First-principles data

free-standing cubic (P$\bar{4}$3m) HfO$_{2}$(111) slab with 4 cation layers, unpassivated, symmetry enforced
functional: LDA on r2SCAN+rVV10 geometries
remark: not checked against measurements
energy of the parent bulk crystal relative to the bulk monoclinic (P21/c) phase: 127.7 meV per cation

isolated slab with 4 metal-atom layers built from bulk P21/c Hf$_{0.5}$Zr$_{0.5}$O$_{2}$ in the (001) orientation, Hf and Zr occupying alternate planes, relaxed in-plane cell vectors, as-cleaved areas used, adsorbate-free
functional: HSE06 on r2SCAN+rVV10 geometries
remark: not checked against measurements
energy of the parent bulk crystal relative to the bulk monoclinic (P21/c) phase: 0.1 meV per cation

t-ZrO$_{2}$ (112) slab in vacuum (P42/nmc, 5 cation layers), indices in the a, b, c = 3.6, 3.6, 5.2 Å setting, adsorbate-free, no symmetry breaking allowed
functional: LDA on r2SCAN+rVV10 geometries
remark: not checked against measurements
energy of the parent bulk crystal relative to the bulk monoclinic (P21/c) phase: 54.7 meV per cation